Calculated properties

* Fe5Ga4Si in P4/mmm: PET-OMat-S (machine-learned potential) K0 175 GPa
* BiTaO4 in I41/amd: PET-MAD-S 1.6 (machine-learned potential) K0 117 GPa
* orthorhombic AlLa2 in Pnma, no. 62: PET-OMat-S (machine-learned potential) K0 39 GPa
* tetragonal CoCu5Pt2 in I4/mmm, no. 139: EAM (force field) K0 153 GPa
* Co2PtPd in P4/nmm: DFT (LDA) K0 258 GPa
* CdGeS2 in P4/mmm: GAM K0 56 GPa
* La4BiAs2Te in P-1: PET-OMat-S (machine-learned potential) K0 57 GPa
* Ba4AsTe2I in I4/mmm, on the lattice of Ba4SbTe2I: PET-MAD-S 1.6 (machine-learned potential) K0 23 GPa
* Rb2CdPbTe4 in I-42m, on the lattice of Rb2CdGeTe4: DFT-PBEsol K0 21 GPa
* tetragonal CaLuSSe in P4mm, no. 99: DFT-PBEsol K0 78 GPa
* tetragonal Al2Cu2NiPtTa2 in P-4m2, no. 115: DFT-PBEsol K0 198 GPa
* orthorhombic ordered K0.5Na2.5As in Immm, no. 71: MACE-MPA-0 (machine-learned potential) K0 18 GPa
* Nb3Ru4Pt in I4/mmm: DFT-PBEsol K0 261 GPa
* monoclinic HfS2Se2W in Cm, no. 8: rVV10 K0 42 GPa
* rhombohedral AgNi2Sc4Zn in R-3m, no. 166: SevenNet-0 (machine-learned potential) K0 79 GPa
* InGa3AsP3 in Amm2: DFT (r2SCAN) K0 77 GPa
* tetragonal Ag2Cu2Ru3 in I4mm, no. 107: SevenNet-0 (machine-learned potential) K0 156 GPa
* tetragonal CuV7 in I4/mmm, no. 139: DFT (r2SCAN) K0 191 GPa
* tetragonal Hg4SSeTe2 in I-4, no. 82: MACE-MPA-0 (machine-learned potential) K0 37 GPa
* tetragonal Al4FeSc2Si2 in I4/mmm, no. 139: DFT (r2SCAN) K0 106 GPa
* tetragonal Ir8Mg in I4/mmm, no. 139: MACE-MPA-0 (machine-learned potential) K0 340 GPa
* rhombohedral CdGaSbSe in R3m, no. 160: DFT (r2SCAN) K0 52 GPa
* rhombohedral CaINSr in R-3m, no. 166: hybrid DFT (HSE06) K0 49 GPa
* rhombohedral AlBGa3N5 in R3m, no. 160: DFT-PBEsol (remark: doubtful: the cell is unstable against strain in DFT) K0 208 GPa
* MgY2Ag in P4mm: PET-OMat-S (machine-learned potential) K0 45 GPa
* tetragonal Co4Ga3Mn in P4/mmm, no. 123: PET-OMat-S (machine-learned potential) K0 173 GPa
* Na2H4InO4I in P4/nmm: SevenNet-l3i5+D3(BJ) (machine-learned potential) K0 33 GPa
* tetragonal Fe5InMn2 in I4/mmm, no. 139, fixed Mn2Fe5Al cell: DFT (r2SCAN) (remark: doubtful) K0 214 GPa
* rhombohedral Fe2InO6Ta in R3, no. 146: PET-OMat-S (machine-learned potential) K0 158 GPa
* tetragonal PSb2Sc4Se in P4/mmm, no. 123, fixed Sc4As2PSe cell: hybrid DFT (HSE06) K0 129 GPa
* orthorhombic Al2Fe5Si in Fmmm, no. 69: PET-OMat-S (machine-learned potential) K0 173 GPa
* trigonal O3Sc2Ti in P-3m1, no. 164: MACE-MPA-0 (machine-learned potential) K0 198 GPa